Computed values

Na1 Rh1 S1 Se1(0001) slab (R3m) / r2SCAN+rVV10 (remark: may be polar) / surface energy: 0.74 J/m2
Bi1 K1 Na2 Te3(100) slab (P2_13) / r2SCAN+rVV10 / surface energy: 0.30 J/m2
D023-ZrGa3(114) slab / r²SCAN / surface energy: 1.15 J/m2
N1 Sn1 Ti2(10-12) slab (P6_3/mmc) / r²SCAN / surface energy: 1.42 J/m2
Cu1 Mn1 Se2(213) slab (I-42d) / r²SCAN / surface energy: 0.49 J/m2
Mn1 Ru2 Ti1 V4(103) slab (P4/mmm) / r²SCAN / surface energy: 2.81 J/m2
Cr1 N4 Si2(0001) slab (R3m) / r²SCAN / surface energy: 0.04 J/m2
C4 Sr1 Ta4(120) slab (I4/m) / PBEsol / surface energy: 2.30 J/m2
Ga1 Ir4 Sc5(121) slab (P4/m) / r²SCAN / surface energy: 1.86 J/m2
actinium oxide(101) slab (Pnma) / r2SCAN+rVV10 / surface energy: 0.84 J/m2
Cs2 Cu2 S4 Th1(210) slab (Pnnm) / r²SCAN / surface energy: 0.24 J/m2
As1 B2 Bi1 O6(011) slab (P1) / r²SCAN / surface energy: 0.59 J/m2
Ni5 Pt3(111) slab (P4/mmm) / r²SCAN / surface energy: 2.01 J/m2
Tl2ThTe3 (Fddd), (011) surface / r2SCAN+rVV10 / surface energy: 0.44 J/m2
Ir8 Li3 Si8 Ta5 Ti3(01-18) slab (R3m) / r²SCAN (remark: may be polar) / surface energy: 2.09 J/m2
SrLaCu4 (P6/mmm), (11-24) surface / r²SCAN / surface energy: 0.91 J/m2
Mn3Fe9Sn8 (R-3m), (10-11) surface / r²SCAN / surface energy: 1.04 J/m2
As5 Lu3 O12(10-1) slab (P1) / r²SCAN / surface energy: 0.67 J/m2
YPt4Zn (F-43m), (110) surface / PBEsol / surface energy: 1.62 J/m2
FeIr8 (I4/mmm), (301) surface / r²SCAN / surface energy: 2.43 J/m2
Li2 Mg1 O2(101) slab (P4_2/nmc) / r²SCAN / surface energy: 1.02 J/m2
Br2 Cl4 K1 Pb1 Rb1 Sn1(001) slab (P2_1/m) / r2SCAN+rVV10 / surface energy: 0.13 J/m2
Al2 Ga1 Ir4 Rb1 Si1(001) slab (P4/nmm) / r²SCAN / surface energy: 0.06 J/m2
Ga1 Li7 N6 Zn4(111) slab (C222) / r²SCAN (remark: may be polar) / surface energy: 1.19 J/m2